Simulation summary

Crystal, Space group, Method, Remark, Formation energy [eV per atom]
Ga2In2Te5Se, Cm, rVV10, -, -0.28
Zr₃SeTe₅, No. 156, r²SCAN+rVV10, doubtful: it includes the strain energy of another functional's geometry, -1.14
Fr₂LuAgI₅Br, No. 107, PET-MAD-S 1.6 (machine-learned potential), -, -1.59
PtAl4Ga, P4/mmm, r2SCAN, -, -0.54
Cu₂InGaSe₄, No. 121, PET-OMat-S (machine-learned potential), -, -0.45
Hg₂Zn₃S₅, No. 160, PBEsol, -, -0.54
Cd₃ZnSTe₃, No. 160, PET-OMat-S+D3(BJ) (machine-learned potential), -, -0.41
zinc-blende SiGe, -, LDA, -, 0.02
ZrSn₂N₄, No. 160, PET-OMAD-S+D3(BJ) (machine-learned potential), -, -0.56
YAl₂Si₂, No. 12, HSE06, doubtful: it includes the strain energy of another functional's geometry, -0.30
MnZn₃Se₄, No. 215, MACE-MPA-0 (machine-learned potential), -, -0.56
YAgSSe, No. 166, PBEsol, -, -1.27
TaMoSi₄C₆, No. 156, BLYP, doubtful: it includes the strain energy of another functional's geometry, -0.01
Li₂Bi₂O₂SSe, No. 99, rVV10, -, -1.22
Cs₂AuCl, No. 123, LDA, -, -1.27
RbYS₂, No. 160, r2SCAN, -, -2.16
SrMg₃Ag₂, No. 191, rev-vdW-DF2, -, -0.22
CdAl₄P₄S, No. 160, HSE06, -, -0.74
Ti₂PtPd, No. 65, PET-MAD-S 1.6 (machine-learned potential), -, -0.76
Zr₃TaN, No. 221, PBEsol, -, -0.72
In3GaS4Te2, Cm, r2SCAN, -, -0.67
Ti₃Mo₂Pt, No. 123, optB88-vdW, -, -0.45
LiNbRhIn, F-43m, WC, -, -0.39
YAlGe, No. 189, LDA, doubtful: it includes the strain energy of another functional's geometry, -0.65
InGa3P4, Amm2, r2SCAN, -, -0.46
TaNb₃VN₅, No. 156, WC, doubtful: it includes the strain energy of another functional's geometry, -1.33
In6N2P2SbAs, P1, r²SCAN+SOC, doubtful: it includes the strain energy of another functional's geometry, -0.13
BaSrCuO₂Se, No. 139, MACE-MPA-0 (machine-learned potential), -, -1.85
CsGaSe₂, No. 5, r2SCAN, -, -1.14
PdNiSi₂, No. 26, r2SCAN, -, -0.48
PbCdSn₂Te₄, No. 47, mBEEF, -, -0.30
Mo₃Co₂Ni, No. 187, OFR2, -, 0.21